Crystal & Space group & Functional & Remark & Theoretical E$_g$ [eV] \\
\hline
BrClCsRb & F-43m & HSE06 & - & 6.04 \\
Ca$_2$Ge$_2$InLi & Pnma & HSE06 & - & 0.32 \\
HfZr3Co4 & Pmmm & r2SCAN & - & 0.00 \\
Ac2FeNpO8 & P-1 & HSE06 & - & 2.24 \\
neodymium gallium garnet (Ga$_5$Nd$_3$O$_{12}$) & - & HSE06 & 4f levels left out & 4.97 \\
Na4Mg3H10 & I4/mmm & HSE06 & - & 4.02 \\
BrI$_5$PaRb$_2$ & I4mm & HSE06 & - & 3.23 \\
CsO$_8$S$_2$Y & P-3 & HSE06 & - & 7.61 \\
Ga$_2$MoZr$_2$ & P4/mbm & r2SCAN & - & 0.00 \\
Bi$_2$NiPdSr & P2$_1$/m & HSE06 & - & 0.00 \\
CrCu$_2$Rb$_2$S$_4$ & P4$_2$/mcm & HSE06 & - & 1.19 \\
double perovskite Ba$_2$IrLuO$_6$ & - & HSE06 & - & 0.79 \\
Ag2InSe3 & Fdd2 & r²SCAN+rVV10 & - & 0.00 \\
CuO$_4$P & P2$_1$/c & HSE06 & - & 1.66 \\
F$_3$OV & P4$_1$ & HSE06 & - & 5.14 \\
YAu4In & P4/mmm & r2SCAN & - & 0.00 \\